Computed values

10 nm of Si with 7.5×10²⁰ cm⁻³ P on 1×10¹⁸ cm⁻³ B, after 0.008 s at 1250 °C with 0.4 times the interstitials / r²SCAN solubility by mass action in a pair-diffusion simulation / N_active at the surface: 30.7 10¹⁹ cm⁻³
layer of germanium 60 nm thick, doped with 1×10²⁰ cm⁻³ arsenic on a substrate with 1×10¹⁸ cm⁻³ gallium and annealed at 800 °C for 0.06 s / VASP (LDA) / N_active at the surface: 5.68 10¹⁹ cm⁻³
annealed Ge (top layer: 100 nm, P 1×10²⁰/cm³, substrate: Ga 1×10¹⁷/cm³, anneal: 680 °C, 6000 s) / VASP (PBE) / N_active at the surface: 6.61 10¹⁹ cm⁻³
Si:P (20 nm, 5×10¹⁹ cm⁻³) on Si:In (1×10¹⁷ cm⁻³) after 1200 °C/0.0065 s annealing / r²SCAN solubility by mass action in a pair-diffusion simulation / N_active at the surface: 5.00 10¹⁹ cm⁻³